Simulation summary

Task: estimate the HSE06 hybrid DFT result for a (001)-oriented film of magnesium ruthenium oxide (MgRuO4) (~8 Å thick ({101} of the parent tetragonal lattice), outermost O replaced by Se) (remark: doubtful).
Answer: E_vac − E_CBM 5.7 eV